## tetragonal Sr-Ga compound SrGa4 in #139
PBE results
formation energy from the elements: -0.42 eV atom⁻¹

## tetragonal samarium nickel phosphide SmNi2P2 in #139
r2SCAN results
formation energy from the elements: -1.09 eV atom⁻¹